With HSE06 hybrid DFT, we obtain for a neutral missing zinc atom (VZn) in tetragonal SrAu₂ZnSn (space group I4̄m2, No. 119) (25-site supercell) a density of states within about 0.4 eV of the Fermi level of 0.404 states/eV per atom.
Calculations on the (10-10) surface of Y3RhAl3Sn2 (space group P-62m) (12.4 Å film) with r2SCAN meta-GGA yield a density of states within about 0.2 eV of the Fermi level of 0.428 states/eV per atom.